compound & space group & case & functional & remark & result \\
\hline
gas-phase ligand exchange between HfF$_{4}$ and Ga(CH$_{3}$)$_{3}$ to form Hf(CH$_{3}$)F$_{3}$ and Ga(CH$_{3}$)$_{2}$F & - & - & collision-limit rate theory on ωB97M-V//ωB97X-D3(BJ) & not checked against measurements; no saddle was found, and the real rate may be far lower & base-10 logarithm of an upper limit to the limiting high-pressure rate constant k$_{∞}$ in cm³ molecule⁻¹ s⁻¹ at 100 °C -19.8; base-10 logarithm of an upper limit to the limiting high-pressure rate constant k$_{∞}$ in cm³ molecule⁻¹ s⁻¹ at 200 °C -17.3; base-10 logarithm of an upper limit to the limiting high-pressure rate constant k$_{∞}$ in cm³ molecule⁻¹ s⁻¹ at 300 °C -15.7; base-10 logarithm of an upper limit to the limiting high-pressure rate constant k$_{∞}$ in cm³ molecule⁻¹ s⁻¹ at 400 °C -14.5 \\
amorphous indium gallium oxide with an atomic In:Ga ratio of 1:2 & - & O atom (neighbours Ga at 1.88 Å (which has 4 O), Ga at 2.01 Å (5 O), In at 2.16 Å (5 O), In at 2.45 Å (5 O); 1.63 Å from the defect) at an O vacancy (charge +2; the missing O was bonded to 2 In and 1 Ga; nearest metals In at 2.1 Å, Ga at 2.2 Å, In at 2.5 Å, In at 2.9 Å and In at 3.1 Å) & HSE06 ΔSCF on r²SCAN geometries & not checked against measurements; a learned potential made the glass; includes a lasting rearrangement of the glass; without the cell's charged background, about 0.2 eV higher per unit of positive charge & XPS chemical shift ΔE$_{b}$ of the O 1s level relative to its mean in the defect-free film 0.53 eV \\
α-quartz SiO$_{2}$(10$\bar{1}$0) slab with vicinal silanols at 7.6 per nm² & - & band of the rock of CH3 bonded to Si (the highest in wavenumber of 3 such; 3 modes per cell) at the reacting site after the step O-H* + SiMe3(NMe2) → O-SiMe3* + HNMe2, supercell cross-section 1.3 nm² & r²SCAN+rVV10 & the product may have lower forms & proportion of the band due to the named motion 76 % \\
OH-terminated monoclinic ZrO$_{2}$(001) (7.5 bridging OH nm⁻²) & - & band of the bend of OH bonded to two Zr (the highest in wavenumber of 4 such; one mode per cell) at the reacting site after the step O-H* + MoO2Cl2 → O-MoO2Cl* + HCl, supercell cross-section 1.1 nm² & rev-vdW-DF2 & not checked against measurements; the product may have lower forms & IR intensity per cell from the dynamic dipole normal to the surface 0.3 km/mol \\
α-quartz germanium oxide & - & Al$_{Ge}$-V$_{O}$ associate, charge 0, spin 1/2, about C1 symmetry, nucleus: O with 2 Ge at 1.74 to 1.76 Å, 1.76 Å from the atom with the most spin & PBEsol on HSE06 geometries & - & isotropic hyperfine parameter a for ¹⁷O -76.0 MHz; anisotropic ¹⁷O hyperfine coupling constant b (A∥ = a + 2b) -12.6 MHz; ¹⁷O nuclear quadrupole coupling e²Qq/h -7.54 MHz; net spin within the atom's Voronoi cell 0.082 electrons \\
AlCl3 adsorbed on Al-terminated θ-CuAl2(001) precovered with 3.8 (Cp) per nm² & - & cell cross-section 1.83 nm^2 & RPBE//rev-vdW-DF2 & the same calculation in rev-vdW-DF2 missed its lab check on clean surfaces; the surface itself rearranges; the search may have missed a lower arrangement of the layer & binding energy to the surface (negative if bound) -0.47 eV \\
polar o-phase (Pca21) Hf$_{0.5}$Zr$_{0.5}$O$_{2}$(001) with RuAl(110) top and bottom contacts shorted together & - & 8 cation planes thick, ordered alloy, CsCl-type RuAl strained to fit the film, abrupt single-domain model, polarization counted from cubic fluorite, with 1 O added for each outermost cation at its top interface, polarized away from the top interface & r²SCAN+rVV10 & not checked against measurements; an electrode reconstructed & out-of-plane electric field E$_{film}$ (negative if opposed to the polarization P) 0.4 MV/cm \\
tetragonal SrTiO$_{3}$(001) with a TiO$_{2}$ top layer, originally bare, after O-to-Cl substitution of 2.5 O per nm² at 2 Cl per replaced O & - & reaction O(surface) + Cl2(g) → 2 Cl(surface) + 1/2 O2(g), 1.21 nm^2 surface supercell & r²SCAN+rVV10 & not checked against measurements & average reaction energy from zero to this coverage -1.34 eV \\
indium gallium zinc oxide & #160 & La$_{Zn}$, ordered host, defect in charge state +1 & r²SCAN + T-matrix & not checked against measurements; the defect's scattering is probably a little low; a charged defect's resonance can depend on the cell's size; the real, disordered material conducts heat much less well & minimum resonant phonon-scattering frequency, sharp or broad, from the phase shifts δ(ω) 1.7 THz \\
YPtGe2 & Immm & r2SCAN structure, axes a < b < c & DFT (PBEsol) & - & ballistic-limit conductance per cross-sectional area, current crossing the (001) plane 0.297 ×10¹⁵ S/m²; ballistic-limit conductance per cross-sectional area, current crossing the (100) plane 0.354 ×10¹⁵ S/m²; ballistic-limit conductance per cross-sectional area, current crossing the (010) plane 0.215 ×10¹⁵ S/m²; ballistic-limit conductance per cross-sectional area, current crossing the (110) plane 0.336 ×10¹⁵ S/m²; ballistic-limit conductance per cross-sectional area, current crossing the (101) plane 0.356 ×10¹⁵ S/m²; ballistic-limit conductance per cross-sectional area, current crossing the (011) plane 0.254 ×10¹⁵ S/m² \\
beta-Si3N4 & P63/m & C on Si's site next to Ti on Si's site, net spin 1 μB at charge -1 and 0 μB at charge -2, in a metastable form at charge -1 & DD-r²SCAN & the spin is unsure & (-/2-) level relative to the valence band maximum 3.94 eV; (-/2-) level's depth below the conduction band minimum 3.01 eV \\
hydroxylated m-HfO$_{2}$($\bar{1}$11) with 2.3 terminal and 2.3 bridging OH groups per nm² & - & loss peak (mostly the O-H stretch of hydrogen-bonded OH bonded to two Hf) in the infrared difference spectrum (after less before, reacting groups only, field normal to the surface, 20 cm-1 line width) of the step O-H* + MoF6 → O-MoF5* + HF, supercell cross-section 1.3 nm² & r²SCAN+rVV10 & such values missed their lab check in r2SCAN+rVV10; other bonds also changed, which the equation doesn't show; the product may have lower forms & vibrational frequency in the harmonic approximation 3113 cm^-1 \\
SiH2Cl2 adsorbed on Si-terminated TaSi2(10-12) precovered with 6.5 I per nm² & - & 1.53 nm² cell & optB88-vdW//rev-vdW-DF2 & the same calculation in rev-vdW-DF2 missed its lab check on clean surfaces; the surface itself rearranges; an adsorbed state may be short-lived; it may split as it lands; the search may have missed a lower arrangement of the layer; it binds differently on the clean surface & coverage-induced change in adsorption energy from the clean surface (positive if weaker) 0.32 eV \\
Y$_{2}$Si$_{2}$O$_{7}$ glass & - & one H2 molecule & transition-state theory on r²SCAN+rVV10 & not checked against measurements; a learned potential made the glass; uncertain by an order of magnitude or more; a real film may be far more permeable; in some cells a lower path may be missing & common logarithm of the infinite-dilution permeability in mol m⁻¹ s⁻¹ Pa⁻¹ at T = 25 °C (median of 5 supercells) -39.5; common logarithm of the infinite-dilution permeability in mol m⁻¹ s⁻¹ Pa⁻¹ at T = 200 °C (median of 5 supercells) -29.9; common logarithm of the infinite-dilution permeability in mol m⁻¹ s⁻¹ Pa⁻¹ at T = 400 °C (median of 5 supercells) -25.0; common logarithm of the infinite-dilution permeability in mol m⁻¹ s⁻¹ Pa⁻¹ at T = 900 °C (median of 5 supercells) -19.9 \\
Si(100)-(2×1), with one H on each dimer atom & - & reaction Si-H* + PCl3 → Si-PCl2* + HCl (ligand exchange on a hydrogen-ended surface), 1.18 nm² cell & HSE06-D3(BJ)//r²SCAN+rVV10 with a ωB97M-V cluster correction & not checked against measurements & adsorption energy prior to reaction (negative values indicate binding) -0.40 eV; energy of reaction ΔE$_{r}$ (reactants and products both separated) -0.25 eV; net energy change for adsorption plus surface reaction, starting from separated reactants and excluding product desorption -0.44 eV; desorption energy of the gas-phase product 0.18 eV \\
bare GaAs(110) & - & Si atom (in H2ISi; bonded to 2 H and I, and to As of the surface) of reacted SiH2I2 (split into H2ISi (on As) and I (on Ga)), coverage 0.74 per nm² & r²SCAN ΔSCF on r²SCAN+rVV10 geometries & not checked against measurements; other products may be lower & binding-energy shift ΔE$_{B}$ of the Si 2p3/2 level from that of Si bound to 2 H and 2 I in gaseous SiH$_{2}$I$_{2}$ -1.85 eV; ΔE$_{B}$(Si 2p3/2), initial-state part (vs. Si bound to 2 H and 2 I in gas-phase SiH$_{2}$I$_{2}$) 0.10 eV; final-state contribution to the Si 2p3/2 core-level shift relative to Si bonded to 2 H and 2 I in gas-phase SiH$_{2}$I$_{2}$ -1.95 eV \\
SiCl$_{4}$/CoSi$_{2}$(111) (Si-terminated, Si precoverage 16.1 nm⁻²) & - & cell cross-section 1.12 nm^2 & rev-vdW-DF2 & - & net adsorbate charge (Bader partitioning of the electron density) -0.05 e; work function shift upon adsorption -0.11 eV; highest unscaled harmonic adsorbate frequency ω$_{max}$ 592 cm^-1 \\
CH$_{2}$OH adsorbed on the Mo(110) surface precovered with 5.3 × 10^14 Cl atoms/cm² & - & cell cross-section 1.12 nm^2 & RPBE//rev-vdW-DF2 & the same calculation in rev-vdW-DF2 missed its lab check on clean surfaces; the layer rearranges into a higher form than its reference, and a lower one may exist & formation energy (gas-phase references: CH$_{4}$, H$_{2}$O, H$_{2}$) 2.00 eV; coverage-induced change in adsorption energy from the clean surface (positive if weaker) 0.67 eV \\
hydroxylated α-Al2O3(0001), with 15.3 bridging OH per nm² & - & reaction O-H* + O-Ti(OH)3* → (O)2Ti(OH)2* + H2O (condensation; following O-H* + TiCl4 → O-TiCl3* + HCl and then O-TiCl3* + H2O → O-TiCl2(OH)* + HCl and then O-TiCl2(OH)* + H2O → O-TiCl(OH)2* + HCl and then O-TiCl(OH)2* + H2O → O-Ti(OH)3* + HCl; the grafted Ti is bonded to one O and two OH of the surface), 1.37 nm² cell & HSE06-D3(BJ)//r²SCAN+rVV10 & not checked against measurements & E(separated products) − E(initial state) 0.91 eV; reaction energy to separated products at the most favourable site found 0.71 eV; reaction energy to the bound products, pre-desorption 0.16 eV; desorption energy of the gas-phase product 0.75 eV \\
R3m InGaZnO$_{4}$ with 11.1% of the Zn atoms replaced by Sb (1.4×10²¹ cm⁻³) & - & periodically doped crystal, Ga and Zn segregated by layer, neutral dopants in a C$_{s}$ configuration, cell held at the pristine r2SCAN size and shape, no spin-orbit interaction & r2SCAN meta-GGA & not checked against measurements; another form is close in energy, and other methods may prefer it; one dopant per cell can't show mixed charge states & free electrons per dopant 1 \\
distorted cubic TaN(100) without adsorbates & - & surface Ta atom (bonded to 5 N, and to Cl of the adsorbate; 0.6 Å below the adsorbate-free surface's top heavy atom; one of 2 alike) beside intact adsorbed SiH2Cl2, adsorbed at a surface density of 0.65 × 10¹⁴ per cm² & r²SCAN+rVV10 & the thin slab distorts; the surface is metastable, as it has a lower form; at best metastable, as a reacted form is lower & min. Ta-N bond distance 2.23 Å; largest bonded Ta–N distance 2.30 Å; distance from surface Ta to the bonded Cl atom of the adsorbate 2.56 Å \\
amorphous gallium zinc oxide with an atomic Ga:Zn ratio of 1:1 & - & O atom (bonded to 2 Ga and 1 Zn at 1.85 to 1.97 Å), pristine structure from quench run 6 & r²SCAN with semicore states & such values missed their lab check; a learned potential made the glass & nuclear quadrupole coupling constant C_Q of ¹⁷O 4.53 MHz \\
F_O in amorphous In-Ga-Zn-O (In:Ga:Zn = 1:3:2) & - & average over sites & HSE06 (relaxed in HSE06) & a learned potential made the glass; not checked against measurements & Fermi level, counted upwards from the conduction band minimum, at which the ion takes two electrons and parts into a neutral O vacancy and a distant ion (charge +1) 0.19 eV \\
InAlP$_{2}$ (P-4m2) with 6.25% of the P sites occupied by S (1.4×10²¹ cm⁻³) & - & ordered alloy, periodically repeated neutral dopants, lattice constants fixed at the undoped r2SCAN values, no SOC & r2SCAN meta-GGA & not checked against measurements; the sampled k-points may miss some valleys & E$_{F}$ relative to the CB edge (undoped host, equal number of excess electrons, jellium countercharge) 0.383 eV \\
amorphous In-Ga oxide (In:Ga = 3:1) & - & O atom (bonded to 3 In and 1 Ga at 1.81 to 2.62 Å), defect-free, quenched sample 5 & LAK on r²SCAN geometries & such values missed their lab check; a learned potential made the glass; the sign means little, as η is near 1 & nuclear quadrupole coupling constant C_Q of ¹⁷O -2.52 MHz \\
single Hf adatom at an A step (with a square microfacet) of Ir(111) & - & - & transition-state theory on r²SCAN+rVV10 & this method missed its lab check on barriers & downhill hop rate across the step edge, per path, 25 °C 9e-05 s⁻¹; downhill hop rate across the step edge, per path, 100 °C 0.18 s⁻¹; downhill hop rate across the step edge, per path, 250 °C 990 s⁻¹; downhill hop rate across the step edge, per path, 400 °C 120000 s⁻¹ \\
Si$_{3}$Ge (P-4m2) doped with thallium to 7.5×10²⁰ cm⁻³ (6.25% of the germanium sites) & - & ordered alloy, periodically repeated neutral dopants, lattice constants fixed at the undoped r2SCAN values, no SOC & r2SCAN meta-GGA & not checked against measurements & energy shift of the top of the valence band on doping, with the cores of the host atoms lined up 0.187 eV; fraction of spectral weight preserved at the valence band edge 87 %; Tl contribution to the valence band maximum 6.7 %; energy shift of the bottom of the conduction band on doping, with the cores of the host atoms lined up 0.038 eV; unfolded spectral weight of the conduction band minimum 97 %; thallium character of the conduction band edge 3.4 % \\
wurtzite zinc(II) oxide & #186 & Ag$_{Zn}$-N$_{O}$ associate, charge +3, spin 1/2, about Cs symmetry, nucleus: Zn with 3 O at 1.89 to 1.90 Å, 2.55 Å from the atom with the most spin & r²SCAN on HSE06 geometries & - & ⁶⁷Zn quadrupolar coupling constant C$_{Q}$ 62.2 MHz; net spin within the atom's Voronoi cell 0.001 electrons \\
amorphous indium gallium oxide with an atomic In:Ga ratio of 1:1 & - & In atom (bonded to 6 O; 3.99 Å from the defect) at an O vacancy (charge +2; the missing O was bonded to 3 In and 1 Ga; nearest metals In at 2.1 Å, Ga at 2.2 Å, In at 2.3 Å, In at 2.6 Å and Ga at 3.4 Å) & r2SCAN meta-GGA & not checked against measurements; a learned potential made the glass; without the cell's charged background, about 0.2 eV higher per unit of positive charge; with the core hole its sign may differ & In 1s binding energy shift in the initial-state approximation, relative to the In mean in the pristine film 0.14 eV; defect-induced initial-state shift in the In 1s binding energy of the same atom 0.65 eV \\
amorphous 3:2:1 indium-gallium-zinc oxide & - & O atom (bonded to 3 In; 2.31 Å from the defect) at interstitial H (charge -1; as a hydroxyl; nearest metals Ga at 2.6 Å, In at 2.7 Å, In at 2.8 Å, In at 3.0 Å and In at 3.4 Å) & LAK on r²SCAN geometries & such values missed their lab check; a learned potential made the glass; it may ionize in a larger cell; metals trap two of the electrons, and in HSE06 such forms are almost never as stable as charge +1 & nuclear quadrupole coupling constant C_Q of ¹⁷O 4.03 MHz \\
methylated silica glass (SiCOH) with three Si atoms per methyl group (simulation cell Si$_{30}$C$_{10}$O$_{55}$H$_{30}$) & - & reaction Si-CH3 + HBr → Si-Br + CH4 of one molecule with one Si-CH3 bond, before the molecule arrives at one representative 1.83 Å Si–C bond, attacked Si coordinated by 3 O and 1 C, leaving C by 3 H and 1 Si at 110°, 110° and 112° to that bond & r²SCAN+rVV10 & the glass is a bond-switching model & Bader charge on the attacked Si atom 3.15 e; Bader charge on the leaving C atom -0.78 e \\
gallium(III) nitride & #216 & tensile axis ∥ [110], all other σ$_{ij}$ = 0 & r2SCAN meta-GGA & - & small-strain Young's modulus 293 GPa \\